According to r2SCAN meta-GGA, an As substitutional on Te (site 2 of 6) in Be₃CdZn₂Te₆ in P3m1 (substitution level 1/24) has a cell length a of 4.161 angstrom, a c-axis lattice parameter of 21.00 angstrom, an average bond length at the dopant site (4 nearest neighbors) of 2.352 angstrom and a change in average atomic volume of -1.353 %.
At the HISS level, a (110)-oriented ordered Hf₀.₅Ti₁.₅Cu surface in P4mm (6.3 Å thick film) shows an electronic density of states near the Fermi level (within about 0.2 eV) of 0.904 states/eV per atom.
At the HISS+SOC level, a (110)-oriented La₂AuGe surface in Fm-3m (10.5 Å thick film) shows an electronic density of states near the Fermi level (within about 0.2 eV) of 0.651 states/eV per atom.
According to r2SCAN meta-GGA, LaAu7Zn5 in C2 has an electronic density of states near the Fermi level (within about 0.4 eV) of 0.347 states/eV per atom.